With r²SCAN, we obtain for a neutral Ca monovacancy in tetragonal NiRhCa2Ge2 (P-4m2) (24-atom cell) a mean outward NN displacement Δr around the defect of -0.003 angstrom and a maximum change in position of a host atom of 0.172 angstrom.
With r²SCAN, we obtain for a neutral In monovacancy (site 1 of 5) in monoclinic AlIn5As3Sb3 (Pm) (24-atom cell) a mean outward NN displacement Δr around the defect of -0.267 angstrom and a maximum change in position of a host atom of 0.470 angstrom.
Calculations on a neutral Sc monovacancy (site 3 of 3) in tetragonal Ni4PtSc5 (P4/mmm) (40-atom cell) with r²SCAN yield a mean outward NN displacement Δr around the defect of 0.000 angstrom and a maximum change in position of a host atom of 0.348 angstrom.
Calculations on a neutral Ni vacancy in BaNiCu2 (R3m) (32-atom cell) with r²SCAN yield a mean outward NN displacement Δr around the defect of 0.027 angstrom and a maximum change in position of a host atom of 0.192 angstrom.
Calculations on a neutral La vacancy in LaMnSi (P4/nmm) (24-atom cell) with PBEsol yield a mean outward NN displacement Δr around the defect of -0.040 angstrom and a maximum change in position of a host atom of 0.143 angstrom.
With r²SCAN, we obtain for a neutral C monovacancy in hexagonal GaHf4C2Se (P-6m2) (32-atom cell) a mean outward NN displacement Δr around the defect of 0.065 angstrom and a maximum change in position of a host atom of 0.081 angstrom.
Calculations on a neutral La-on-Pd antisite in La2PdAs2 (P63/mmc) (30-atom cell) with r²SCAN yield a mean outward NN displacement Δr around the defect of 0.071 angstrom and a maximum change in position of a host atom of 0.338 angstrom.
With HSE06, we obtain for a neutral S-on-Te antisite (site 1 of 2) in Zn8S5SeTe2 (P3m1) (64-atom cell) a mean outward NN displacement Δr around the defect of -0.207 angstrom and a maximum change in position of a host atom of 0.234 angstrom.
Calculations on neutral antisite Ga on the Sb sublattice (site 5 of 6) in monoclinic AlGa4InSb6 (Pm) (24-atom cell) with r²SCAN yield a mean outward NN displacement Δr around the defect of -0.149 angstrom and a maximum change in position of a host atom of 0.160 angstrom.
With r²SCAN, we obtain for a neutral Cu monovacancy (10-fold site) in trigonal Cu6CaSb4 (P3) (33-atom cell) a mean outward NN displacement Δr around the defect of -0.028 angstrom and a maximum change in position of a host atom of 0.064 angstrom.
Calculations on a neutral As-on-Cl antisite (site 3 of 3) in Zn3AsCl3 (Pm) (28-atom cell) with r²SCAN yield a mean outward NN displacement Δr around the defect of -0.080 angstrom and a maximum change in position of a host atom of 0.175 angstrom.
With r²SCAN, we obtain for neutral antisite As on the Al sublattice (next to 2 As and 2 Sb) in monoclinic Al4InAs3Sb2 (Cm) (30-atom cell) a mean outward NN displacement Δr around the defect of 0.132 angstrom and a maximum change in position of a host atom of 0.227 angstrom.
With r²SCAN, we obtain for a neutral Al monovacancy in tetragonal AlPtO4 (I4_1md) (24-atom cell) a mean outward NN displacement Δr around the defect of 0.099 angstrom and a maximum change in position of a host atom of 0.215 angstrom.
With PBEsol, we obtain for a neutral Fe vacancy (next to 4 Fe, 2 Ni and 6 Pt) in Fe6Pt5Ni (Immm) (36-atom cell) a mean outward NN displacement Δr around the defect of -0.018 angstrom and a maximum change in position of a host atom of 0.082 angstrom.
With r²SCAN, we obtain for a neutral Li monovacancy (6-fold site) in monoclinic Li3K2I5 (C2/m) (30-atom cell) a mean outward NN displacement Δr around the defect of 0.148 angstrom and a maximum change in position of a host atom of 0.295 angstrom.
With r²SCAN, we obtain for neutral antisite Hg on the Se sublattice (site 2 of 2) in trigonal Hg3SeTe2 (P3m1) (36-atom cell) a mean outward NN displacement Δr around the defect of 0.198 angstrom and a maximum change in position of a host atom of 0.493 angstrom.